Simulation summary

aqueous cleavage of the Si-N bond of Si(OH)2-NH in the ring Si(OH)2NH(SiH2NH) (a cluster model of silicon nitride) by water, associative mechanism, in pure water, 3 extra water molecules treated explicitly; ωB97M-V/SMD//B3LYP-D4 (remark: this method missed its lab check; ωB97M-V's Si-N barriers are far below those from measured etch rates); gas-phase electronic contribution to the activation free energy at 25 °C: -5.8 kJ/mol; implicit solvation contribution to the free energy barrier at 25 °C: -14.6 kJ/mol; zero-point energy contribution to the Gibbs free energy of activation at 25 °C: 15.6 kJ/mol; thermal enthalpy term ΔH‡_therm of the Gibbs energy of activation at 25 °C: -4.0 kJ/mol; −TΔS contribution to ΔG‡ at 25 °C: 51.8 kJ/mol